First-principles data

Task: estimate the B3LYP-D4/C-PCM with 12 explicit outer waters result for the aqueous [Ru(S$_2$O$_3$)(H$_2$O)$_5$]⁺ ion (octahedral, doublet, ligand bound by 1 S; ligand, in any protonation state: thiosulfate).
Answer: mean bond length from Ru to the ligand's S 2.272 Å, mean bond length from Ru to water 2.104 Å, number of hydrogen bonds donated to the outer waters 8 and number of hydrogen bonds accepted from the outer waters 5